Computed values

We ran MEAM (force field) on NiFe (No. 221) (remark: doubtful: the cell and its end members may not have kept one structure) and found that its enthalpy of mixing ΔH_mix with respect to pure Im3̄m iron and Im3̄m nickel is -65.76 meV atom⁻¹.
When FeNi3 (Fm-3m) is calculated with DFT-LDA (remark: doubtful: it includes the strain energy of another functional's geometry), the enthalpy of mixing ΔH_mix with respect to pure Im3̄m iron and Im3̄m nickel is -32.68 meV atom⁻¹.